DFT-r2SCAN gives MnAl3N4 in P-4m2 a volume of 10.7 Å³ per atom.
DFT-r2SCAN gives Mn5Nb2Ti3 in I4/m a volume of 13.7 Å³ per atom.
r2SCAN+rVV10 predicts that Bi2TcO5 in P4/ncc has a volume of 14.5 Å³ per atom.
B3LYP predicts that Ir2WO6 in P42/mnm has a volume of 11.2 Å³ per atom.
DFT-r2SCAN predicts that Os8Ta36C35 in P-3 (no spin) has a volume of 11.6 Å³ per atom.
DFT-r2SCAN predicts that In5CuSr in Cmcm has a volume of 25.8 Å³ per atom.
DFT-r2SCAN gives NiLa in P63/mmc a volume of 23.0 Å³ per atom.
r2SCAN+rVV10 gives MnN in P63/mmc a volume of 9.2 Å³ per atom.